| Compound | Space group | System | Method | Result |
|---|---|---|---|---|
| Pt6AsTe3 | R3m | spin-orbit: if heavy | the Boltzmann equation for a metal (on r2SCAN's electron-phonon coupling, with PBEsol's spin-orbit correction) | resistivity due to phonon scattering at 300 K, calculated with the r2SCAN functional and any correction for spin-orbit interaction 26.49 μΩ-cm; r2SCAN electron-phonon resistivity at 300 K in the lowest-resistivity direction, including any SOC correction 19.20 μΩ-cm; ρ$_{max}$/ρ$_{min}$ over directions (r2SCAN, SOC-corrected where applicable) 5.72; electron MFP at 300 K (r²SCAN, incl. SOC correction if any) 8.2 nm; electron Drude lifetime τ$_{D}$ at T = 300 K from r2SCAN, with spin–orbit correction if any 13.5 fs; ρ(300 K) for 8 nm × 8 nm wire (r2SCAN, SOC-corrected where applicable) 33.4 μΩ-cm |
| Al$_{2}$Ni$_{3}$Zn | P4/mmm | spin-orbit: if heavy | phonons alone in r2SCAN, at 300 K | resistivity due to phonon scattering at 300 K, calculated with the r2SCAN functional and any correction for spin-orbit interaction 7.10 μΩ-cm; electron MFP at 300 K (r²SCAN, incl. SOC correction if any) 14.3 nm |
| HfN$_{4}$Sc$_{3}$ | Pm$\bar{3}$m | spin-orbit: if heavy | the Boltzmann equation for a metal (on r2SCAN's electron-phonon coupling, with PBEsol's spin-orbit correction) | resistivity due to phonon scattering at 300 K, calculated with the r2SCAN functional and any correction for spin-orbit interaction 11.31 μΩ-cm; r2SCAN electron-phonon resistivity at 300 K in the lowest-resistivity direction, including any SOC correction 11.31 μΩ-cm; ρ$_{max}$/ρ$_{min}$ over directions (r2SCAN, SOC-corrected where applicable) 1.00; electron MFP at 300 K (r²SCAN, incl. SOC correction if any) 16.4 nm; electron Drude lifetime τ$_{D}$ at T = 300 K from r2SCAN, with spin–orbit correction if any 16.9 fs; ρ(300 K) for 8 nm × 8 nm wire (r2SCAN, SOC-corrected where applicable) 25.4 μΩ-cm |
| CaMgN$_{2}$Sc | P3m1 | spin-orbit: if heavy | phonons alone in r2SCAN, at 300 K | resistivity due to phonon scattering at 300 K, calculated with the r2SCAN functional and any correction for spin-orbit interaction 22.31 μΩ-cm; electron MFP at 300 K (r²SCAN, incl. SOC correction if any) 17.9 nm |
| AlB$_{4}$Hf | P6/mmm | spin-orbit: if heavy | the Boltzmann equation for a metal (on r2SCAN's electron-phonon coupling, with PBEsol's spin-orbit correction) | resistivity due to phonon scattering at 300 K, calculated with the r2SCAN functional and any correction for spin-orbit interaction 11.13 μΩ-cm; minimum eigenvalue of the electron-phonon resistivity tensor ρ$_{e}$-ph at 300 K 11.01 μΩ-cm; ρ$_{max}$/ρ$_{min}$ over crystal directions 1.03; electron MFP at 300 K (r²SCAN, incl. SOC correction if any) 12.3 nm; electron Drude lifetime τ$_{D}$ at T = 300 K from r2SCAN, with spin–orbit correction if any 13.6 fs; ρ(300 K) for 8 nm × 8 nm wire (r2SCAN, SOC-corrected where applicable) 25.9 μΩ-cm |
| PW | P$\bar{6}$m2 | spin-orbit: if heavy | the Boltzmann equation for a metal (on r2SCAN's electron-phonon coupling, with PBEsol's spin-orbit correction) | resistivity due to phonon scattering at 300 K, calculated with the r2SCAN functional and any correction for spin-orbit interaction 10.91 μΩ-cm; r2SCAN electron-phonon resistivity at 300 K in the lowest-resistivity direction, including any SOC correction 7.95 μΩ-cm; ρ$_{max}$/ρ$_{min}$ over directions (r2SCAN, SOC-corrected where applicable) 1.68; electron MFP at 300 K (r²SCAN, incl. SOC correction if any) 10.0 nm; electron Drude lifetime τ$_{D}$ at T = 300 K from r2SCAN, with spin–orbit correction if any 12.7 fs; electrical resistivity of a square nanowire 8 nm wide at 300 K 15.0 μΩ-cm |
| BaCu$_{2}$NaSb$_{2}$ | P$\bar{3}$m1 | spin-orbit: if heavy | the Boltzmann equation for a metal (on r2SCAN's electron-phonon coupling, with PBEsol's spin-orbit correction) | resistivity due to phonon scattering at 300 K, calculated with the r2SCAN functional and any correction for spin-orbit interaction 23.66 μΩ-cm; minimum eigenvalue of the electron-phonon resistivity tensor ρ$_{e}$-ph at 300 K 16.52 μΩ-cm; ρ$_{max}$/ρ$_{min}$ over crystal directions 10.58; electron MFP at 300 K (r²SCAN, incl. SOC correction if any) 11.2 nm; electron Drude lifetime τ$_{D}$ at T = 300 K from r2SCAN, with spin–orbit correction if any 17.3 fs; ρ(300 K) for 8 nm × 8 nm wire (r2SCAN, SOC-corrected where applicable) 30.8 μΩ-cm |
| 3R-CaSi$_{2}$ | R$\bar{3}$m | spin-orbit: if heavy | phonons alone in r2SCAN, at 300 K | resistivity due to phonon scattering at 300 K, calculated with the r2SCAN functional and any correction for spin-orbit interaction 40.81 μΩ-cm; electron MFP at 300 K (r²SCAN, incl. SOC correction if any) 14.8 nm |
| Ta4C3 | C2/m | spin-orbit: if heavy | the Boltzmann equation for a metal (on r2SCAN's electron-phonon coupling, with PBEsol's spin-orbit correction) | resistivity due to phonon scattering at 300 K, calculated with the r2SCAN functional and any correction for spin-orbit interaction 29.36 μΩ-cm; r2SCAN electron-phonon resistivity at 300 K in the lowest-resistivity direction, including any SOC correction 25.49 μΩ-cm; ρ$_{max}$/ρ$_{min}$ over directions (r2SCAN, SOC-corrected where applicable) 1.29; electron MFP at 300 K (r²SCAN, incl. SOC correction if any) 5.7 nm; Drude relaxation time at 300 K 9.8 fs; ρ(300 K) for 8 nm × 8 nm wire (r2SCAN, SOC-corrected where applicable) 39.6 μΩ-cm |
| K$_{3}$O | R$\bar{3}$c | spin-orbit: if heavy | phonons alone in r2SCAN, at 300 K | resistivity due to phonon scattering at 300 K, calculated with the r2SCAN functional and any correction for spin-orbit interaction 32.95 μΩ-cm; electron MFP at 300 K (r²SCAN, incl. SOC correction if any) 16.4 nm |
| LiRh$_{2}$Th | P4/mmm | spin-orbit: if heavy | the Boltzmann equation for a metal (on r2SCAN's electron-phonon coupling, with PBEsol's spin-orbit correction) | resistivity due to phonon scattering at 300 K, calculated with the r2SCAN functional and any correction for spin-orbit interaction 13.32 μΩ-cm; r2SCAN electron-phonon resistivity at 300 K in the lowest-resistivity direction, including any SOC correction 11.77 μΩ-cm; ρ$_{max}$/ρ$_{min}$ over directions (r2SCAN, SOC-corrected where applicable) 1.54; electron MFP at 300 K (r²SCAN, incl. SOC correction if any) 11.8 nm; electron Drude lifetime τ$_{D}$ at T = 300 K from r2SCAN, with spin–orbit correction if any 15.1 fs; ρ(300 K) for 8 nm × 8 nm wire (r2SCAN, SOC-corrected where applicable) 20.2 μΩ-cm |
| ordered CuTe$_{0.25}$S$_{0.75}$ | I$\bar{4}$2m | spin-orbit: if heavy | the Boltzmann equation for a metal (on r2SCAN's electron-phonon coupling, with PBEsol's spin-orbit correction) | resistivity due to phonon scattering at 300 K, calculated with the r2SCAN functional and any correction for spin-orbit interaction 43.10 μΩ-cm; r2SCAN electron-phonon resistivity at 300 K in the lowest-resistivity direction, including any SOC correction 42.45 μΩ-cm; ρ$_{max}$/ρ$_{min}$ over directions (r2SCAN, SOC-corrected where applicable) 1.02; electron MFP at 300 K (r²SCAN, incl. SOC correction if any) 5.4 nm; Drude relaxation time at 300 K 9.3 fs; ρ(300 K) for 8 nm × 8 nm wire (r2SCAN, SOC-corrected where applicable) 70.7 μΩ-cm |
| Ga$_{2}$Ge$_{2}$Y$_{3}$ | Immm | spin-orbit: if heavy | phonons alone in r2SCAN, at 300 K | resistivity due to phonon scattering at 300 K, calculated with the r2SCAN functional and any correction for spin-orbit interaction 48.60 μΩ-cm; electron MFP at 300 K (r²SCAN, incl. SOC correction if any) 4.2 nm |
| CsCl-type CaPd | - | spin-orbit: if heavy | phonons alone in r2SCAN, at 300 K | resistivity due to phonon scattering at 300 K, calculated with the r2SCAN functional and any correction for spin-orbit interaction 7.29 μΩ-cm; electron MFP at 300 K (r²SCAN, incl. SOC correction if any) 24.4 nm |
| B$_{4}$TaY | P6/mmm | spin-orbit: if heavy | the Boltzmann equation for a metal (on r2SCAN's electron-phonon coupling, with PBEsol's spin-orbit correction) | resistivity due to phonon scattering at 300 K, calculated with the r2SCAN functional and any correction for spin-orbit interaction 9.12 μΩ-cm; r2SCAN electron-phonon resistivity at 300 K in the lowest-resistivity direction, including any SOC correction 7.67 μΩ-cm; ρ$_{max}$/ρ$_{min}$ over directions (r2SCAN, SOC-corrected where applicable) 1.91; electron MFP at 300 K (r²SCAN, incl. SOC correction if any) 23.0 nm; Drude relaxation time at 300 K 26.8 fs; ρ(300 K) for 8 nm × 8 nm wire (r2SCAN, SOC-corrected where applicable) 24.3 μΩ-cm |
| B$_{6}$NbZr$_{2}$ | P6/mmm | spin-orbit: if heavy | phonons alone in r2SCAN, at 300 K | resistivity due to phonon scattering at 300 K, calculated with the r2SCAN functional and any correction for spin-orbit interaction 7.44 μΩ-cm; electron MFP at 300 K (r²SCAN, incl. SOC correction if any) 15.1 nm |
| Pd$_{5}$YZn$_{2}$ | I4/mmm | spin-orbit: if heavy | phonons alone in r2SCAN, at 300 K | resistivity due to phonon scattering at 300 K, calculated with the r2SCAN functional and any correction for spin-orbit interaction 14.78 μΩ-cm; electron MFP at 300 K (r²SCAN, incl. SOC correction if any) 15.2 nm |
| BeLiNi$_{2}$ | Fm$\bar{3}$m | spin-orbit: if heavy | phonons alone in r2SCAN, at 300 K | resistivity due to phonon scattering at 300 K, calculated with the r2SCAN functional and any correction for spin-orbit interaction 4.75 μΩ-cm; electron MFP at 300 K (r²SCAN, incl. SOC correction if any) 22.5 nm |
| Pd6SiSe2 | P-62m | spin-orbit: if heavy | phonons alone in r2SCAN, at 300 K | resistivity due to phonon scattering at 300 K, calculated with the r2SCAN functional and any correction for spin-orbit interaction 113.97 μΩ-cm; electron MFP at 300 K (r²SCAN, incl. SOC correction if any) 1.9 nm |
| Zr2N | I41/amd | spin-orbit: if heavy | phonons alone in r2SCAN, at 300 K | resistivity due to phonon scattering at 300 K, calculated with the r2SCAN functional and any correction for spin-orbit interaction 46.21 μΩ-cm; electron MFP at 300 K (r²SCAN, incl. SOC correction if any) 4.9 nm |
| PbSc$_{3}$Te$_{6}$ | C2/m | spin-orbit: if heavy | the Boltzmann equation for a metal (on r2SCAN's electron-phonon coupling, with PBEsol's spin-orbit correction) | resistivity due to phonon scattering at 300 K, calculated with the r2SCAN functional and any correction for spin-orbit interaction 69.00 μΩ-cm; r2SCAN electron-phonon resistivity at 300 K in the lowest-resistivity direction, including any SOC correction 46.43 μΩ-cm; ρ$_{max}$/ρ$_{min}$ over directions (r2SCAN, SOC-corrected where applicable) 31.54; electron MFP at 300 K (r²SCAN, incl. SOC correction if any) 8.0 nm; electron Drude lifetime τ$_{D}$ at T = 300 K from r2SCAN, with spin–orbit correction if any 18.5 fs; ρ(300 K) for 8 nm × 8 nm wire (r2SCAN, SOC-corrected where applicable) 75.1 μΩ-cm |
| CInZr$_{2}$ MAX phase | - | spin-orbit: if heavy | phonons alone in r2SCAN, at 300 K | resistivity due to phonon scattering at 300 K, calculated with the r2SCAN functional and any correction for spin-orbit interaction 15.24 μΩ-cm; electron MFP at 300 K (r²SCAN, incl. SOC correction if any) 14.1 nm |